DFT results

RPBE run on a regular B-N bond near the interface of h-BN on monolayer WSe2, 1.9 Å into the h-BN from interface 1, total charge 0, reaction: among the atoms of B-N + H2, a step that breaks H-H and forms B-H and N-H (remark: one path at one site in one model; a more direct path may be much lower; may include a change elsewhere in the stack; not checked against measurements) finished: energy of the transition state relative to the neutral site alone and H2 in the gas = 3.42 eV
HSE06 run on O vacancy in the vicinity of the a-InGaZn4O7/a-HfO2 interface, 0.2 Å into the amorphous HfO2 from interface 1, total charge 0, reaction: the O vacancy + H2 → 2 H on its cations (remark: one path at one site in one model; more than one step, with one saddle converged; not checked against measurements) finished: energy of the transition state relative to the neutral site alone and H2 in the gas = 1.00 eV